## ScZrRu3Ni3 (P-4m2), -0.8% uniaxial strain along [110]
DFT-PBEsol results
avg. transverse strain εT: 0.256 %

## AlV3O6 (R3), +1.2% [0001] uniaxial strain
DFT-PBE results
avg. transverse strain εT: -0.380 %

## tetragonal Sr3Ru2O7, -2.4% [001] uniaxial strain
DFT-PBEsol results
avg. transverse strain εT: 0.792 %

## W3MoSe7Te (P3m1), +2% uniaxial strain along [1-100]
rev-vdW-DF2 results
avg. transverse strain εT: -0.374 %

## TaZrCN (P3m1), -1.2% [1-100] uniaxial strain
DFT-PBEsol results
avg. transverse strain εT: 0.272 %

## stishovite (SiO2) (P4_2/mnm), +4.5% [110] uniaxial strain
DFT-PBEsol results
avg. transverse strain εT: -0.347 %

## MoReS2Se2 (P-6m2), -0.5% [1-100] uniaxial strain
PBE+D3(BJ) results
avg. transverse strain εT: 0.110 %

## Mg2SiO4 (P-3m1), +1% [0001] uniaxial strain
DFT-PBEsol results
avg. transverse strain εT: -0.242 %

## Ga3Al2As3Sb2 (I-4m2), +1.5% [110] uniaxial strain
DFT-PBE results
avg. transverse strain εT: -0.444 %

## CuPt-ordered GaAlAs2, -2.25% [0001] uniaxial strain
DFT (LDA) results
avg. transverse strain εT: 0.500 %

## PbSn4S5 (I4/mmm), -1% uniaxial strain along [001]
DFT-PBEsol results
avg. transverse strain εT: 0.094 %

## Fe2Se3O9 (P6_3/m), +1.5% [0001] uniaxial strain
DFT-r2SCAN results
remark: not the ground state
avg. transverse strain εT: -0.318 %